DFT results

1. ZnO(0001) (wurtzite, hydroxylated, 5.6 bridging OH/nm²), surface Zn atom (bonded to 5 O, and to Cl of the adsorbate; 0.9 Å below the adsorbate-free surface's top heavy atom) beside intact adsorbed AlCl3, at a coverage of 0.92/nm²: r2SCAN ΔSCF on r2SCAN+rVV10 geometries (remark: its lab check passed, but had no case like this; the slab has an unscreened polarization field; partly dissociated, with a bond stretched by over 18%; at best metastable, as a reacted form is lower; a bond of the surface opens) final-state contribution to the Zn 2p3/2 core-level shift relative to the substrate peak 0.42 eV